DFT results

We ran r2SCAN+rVV10 on anatase TiO2 with 1 Ba for Ti and 2 interstitial H in 16 formula units (lowest arrangement found, stress-free) (remark: this method missed its lab check; the rutile cell is partly reconstructed; the rutile cell can't hold a distortion that may lower it; these methods wrongly put other TiO2 phases below rutile) and found that its E − E_rutile is -63.4 meV per formula unit.
We ran LAK on r2SCAN geometries on an O atom (bonded to 2 In and 1 Ga at 1.83 to 2.14 Å) in amorphous InGaZnO4 of low density (4.75 g/cm³) (defect-free, quenched sample 2) (remark: such values missed their lab check; a learned potential made the glass) and found that its ¹⁷O QCC (C_Q) is 4.50 MHz.
When the gas-phase dissociative ionization e⁻ + TiCl(NMe2)2 → Ti(NMe2)2⁺ + Cl + 2 e⁻ is calculated with ωB97M-V//ωB97X-D3(BJ) (remark: not checked against measurements), the Eth (thermochemical, 0 K) is 10.85 eV.
When a recoiling Si atom in Si3N4 (β-Si3N4 structure, bonded to 4 N, 182-atom cell at 0 K, kicked about 3° off the line of one of its bonds, away from that neighbour, 68° from pointing at a bonded neighbour, 87° from the c axis, on a line that passes 1.4 Å from the N atom 4.8 Å ahead) is calculated with RPBE molecular dynamics (remark: not checked against measurements), the threshold displacement energy for any permanent damage is 34.2 eV.
When the NbSi2(10-12) slab with one Ga atom substituted at the Nb site 0.7 Å below its Si-terminated surface is calculated with BEEF-vdW on rescaled rev-vdW-DF2 geometries (remark: the same calculation in rev-vdW-DF2 missed its lab check on pure metals), the energy change on replacing one niobium atom with gallium drawn from gaseous GaH3 less 3/2 H2, the removed atom going to solid niobium is 0.12 eV and the energy of segregation from the corresponding site 4.1 Å deep to this site (negative if favorable) is -2.48 eV.
We ran PBEsol on the Cu(111)/NiAl(110) interface (fcc/CsCl structure) (listed from the bottom up, matched at 16:8 surface cells, strained by up to 2.6%, each crystal's close-packed rows turned from the last one's by 10°) (remark: the same calculation in r2SCAN missed its lab check; an idealized interface) and found that its Wad (NiAl on Cu) is 2.90 J m⁻².
When a Si dangling bond (backed by two O and one Si) near the interface of SiO2 on Si(001) (model 2) (0.9 Å into the amorphous SiO2 from interface 1, total charge 0, reaction: Si• + HCl → Si-Cl + H) is calculated with RPBE + transition-state theory with a kT/h prefactor (remark: one path at one site in one model; a route with other bond changes is lower; not checked against measurements), the order of magnitude, log10(k/s⁻¹), of the forward rate with zero-point vibrational energy correction at 125 °C is 6.6, the order of magnitude, log10(k/s⁻¹), of the forward rate with zero-point vibrational energy correction at 400 °C is 9.4, the log10 k_−1 (k_−1 in s⁻¹, reverse step, ZPE-corrected) at 125 °C is 8.9 and the log10 k_−1 (k_−1 in s⁻¹, reverse step, ZPE-corrected) at 400 °C is 10.8.
When CH3CHCH2* → CH3CHCH* + H* on Al/Ni-terminated NiAl(110) is calculated with harmonic transition-state theory on r2SCAN+rVV10//rev-vdW-DF2 (remark: the same calculation in rev-vdW-DF2 missed its lab check on barriers), the log10 k_fwd (s⁻¹) at 200 °C is 6.9, the log10 k_fwd (s⁻¹) at 300 °C is 7.9, the log10 k_fwd (s⁻¹) at 400 °C is 8.6, the log10 of the reverse rate constant in s⁻¹ at 300 °C, per site at unit coverages is 6.3 and the log10 of the fraction of gas-phase collisions with the surface that lead to reaction at 300 °C is -4.6.
When CrB-type AlHf (r2SCAN structure, axes a < c < b) is calculated with HSE06, the mean Fermi velocity vF is 7.03 ×10⁵ m/s.
We ran HSE06 on r2SCAN geometries on Si (Fd-3m) with Bi on 0.781% of the Si sites (3.9×10²⁰ cm⁻³) (periodic array of neutral dopants, at the undoped r2SCAN lattice, no spin-orbit coupling) (remark: not checked against measurements) and found that its no. of mobile electrons per dopant atom is 1 and its theoretical band gap of the pristine host is 1.143 eV.
We ran CCSD(T)//ωB97X-D3(BJ) on vapor-phase Si(SiH3)2 splitting into neutral Si(SiH3) and SiH3 fragments (remark: not checked against measurements) and found that its BDE at 0 K is 2.66 eV.
We ran DLPNO-CCSD(T)/CBS//B3LYP-D4 plus ωB97M-V/SMD solvation with no outer waters on the aqueous ligand substitution [Sb(OH)4]⁻ + H4SiO4 → [Sb(H2SiO4)(OH)2(H2O)]⁻ + H2O (ligand, in any protonation state: silicate) (remark: not checked against measurements, and ωB97M-V/SMD's mean absolute error on binding constants is 8.1 log units) and found that its common logarithm of the reaction equilibrium constant at 25 °C is 3.1.
When the reaction Al(N(CH3)3)* → Al* + N(CH3)3* on Rh(111) precovered with 9.9 AlCl per nm² (1.01 nm² cell) is calculated with r2SCAN+rVV10//rev-vdW-DF2 (remark: the same calculation in rev-vdW-DF2 missed its lab check on clean surfaces' barriers; the saddle has no imaginary mode on a rigid slab; the surface itself rearranges; the layer rearranges into a higher form than its reference, and a lower one may exist; the slab's lower magnetic state isn't used; it binds differently on the clean surface), the ETS(covered) − ETS(clean), both relative to the gas phase is 1.65 eV.
When Pca2_1 ZrO2:(Gd,Sc) with 6.25% Gd and 6.25% Sc on the cation sublattice and 3.12% charge-compensating V_O on the O sublattice (stress-free, one quasi-random Zr28Gd2Sc2O62 cell, single domain, axis 1 the long one and 3 along the polarization as counted from fluorite) is calculated with PBEsol (remark: not checked against measurements; a more distorted form of the stress-free polar phase is lower), the piezoelectric modulus e33 is -1.11 C m⁻², the piezoelectric modulus e31 is -0.45 C m⁻², the piezoelectric modulus e32 is -1.50 C m⁻², the piezoelectric modulus e15 is -0.01 C m⁻² and the piezoelectric modulus e24 is 0.78 C m⁻².
When the reaction Hf* + 4 F* + 3 SiBr4(g) → Hf vacancy + HfFBr3(g) + 3 SiFBr3(g) at a top Hf atom (originally bonded to 6 F) on (100) HfF4 (1.52 nm² cell) is calculated with r2SCAN+rVV10 (remark: this method missed its lab check on which materials etch), the net reaction energy per atom removed is 2.56 eV.
We ran HSE06 on interstitial Co in tetragonal PbTiO3 (space group P4mm) and found that its Co–O nearest-neighbour bond length for charge +3 is 1.80 angstrom, its Co–O nearest-neighbour bond length for charge +2 is 1.83 angstrom and its Co–O nearest-neighbour bond length for charge +1 is 1.91 angstrom.